Calculated properties

We ran r2SCAN on a neutral Cd-site vacancy (VCd) in stannite-type Cu2CdSnTe4 (32-atom cell, from the pure elements) and found that its formation energy is 1.68 eV.
We ran HSE06@PBE on the (10-10) surface of wurtzite CdTe (space group P63mc) (16.2 Å film) and found that its conduction band minimum below the vacuum level is 4.04 eV. When CdTe (F-43m) is measured, the electron affinity is 4.28 eV (p-type).
When an isolated sheet of 2H-SnS2 (1 layer) is calculated with HSE06@PBE, the theoretical VBM–CBM gap is 2.38 eV. In the lab, SnS2 (P-3m1) shows a band gap of 2.27 eV (monolayer).
We ran PBE on Mg substituting for Na (site 1 of 3) in Na5ReO6 (space group C2/m) (6.67% Mg) and found that its theoretical electronic gap between occupied and empty levels is 0.000 eV.